First-principles data

α-cristobalite SiO2(101) with 4.9 Si-CH3 per nm², etch step (*O)3Si(CH3) + HF(g) + HF(g) → (*O)2SiF(CH3) + *OH + HF(g) (HF breaking the Si-O back bond, with a second HF as the proton's relay), simulation cell of 1.63 nm²
functional: r2SCAN+rVV10
remark: the saddle covers only a later part of the step; charges from the smooth valence density
Bader charge of the reacting Si atom at the transition state: 3.13 e
Bader charge of the reacting O atom at the transition state: -1.49 e